Computed values

At the r2SCAN+rVV10 level, the band of the rock of NH2 bonded to Si (2 modes per cell) at the reacting site after the step N-H* + Hf(NEtMe)4 → N-Hf(NEtMe)3* + HNEtMe on α-cristobalite SiO2(101) with 4.9 NH2 per nm² (1.6 nm² cell) (remark: such values missed their lab check in r2SCAN+rVV10; one of several forms of this termination; the product may have lower forms) shows an intensity-weighted average harmonic wavenumber of 895 cm⁻¹ and a harmonic wavenumber after deuteration (H → D) of 741 cm⁻¹.
According to GGA-PBEsol, the band of the Si-H stretch of SiH bonded to three Si (2 modes per cell) at the reacting site before the step Si-H* + HfBr4 → Si-HfBr3* + HBr on H-passivated Si(100)-2×1 surface made up of H–Si–Si–H dimers (computational cell 1.2 nm² in area) has an intensity-weighted average harmonic wavenumber of 2095 cm⁻¹.